Computed values

At the HISS level, the (100) facet of Sn5AuSb4 [I4/mmm] (8.5 Å thick film) (remark: doubtful) shows a DOS within ~0.2 eV of E_F of 0.336 states/eV per atom.

At the PBEsol level, the (110) facet of RuTaO4 [I41md] (7.2 Å thick film) shows a DOS within ~0.2 eV of E_F of 0.521 states/eV per atom, a spin polarisation near the Fermi level of -24.64 % and a highest spin moment of any atom of 0.611 Bohr magnetons.